DFT results

LAK ΔSCF on r²SCAN geometries run on low-density amorphous structure of InGaZnO4 at 4.75 grams per cubic centimetre, O atom (neighbours Zn at 1.94 Å (which has 4 O), Zn at 1.95 Å (4 O), Zn at 2.04 Å (4 O), In at 2.23 Å (3 O); 3.5 Å from the defect) at an O vacancy holding one H (charge -1; as H on metal; the missing O was bonded to 1 In, 1 Ga and 1 Zn; nearest metals In at 1.7 Å, Zn at 1.8 Å, Ga at 2.3 Å, In at 3.7 Å and In at 4.2 Å) (remark: not checked against measurements; a learned potential made the glass; metals trap two of the electrons, and in HSE06 such forms are almost never as stable as charge +1; without the cell's charged background, about 0.2 eV higher per unit of positive charge) finished: ΔBE(O 1s) relative to the O mean in the defect-free film = -0.32 eV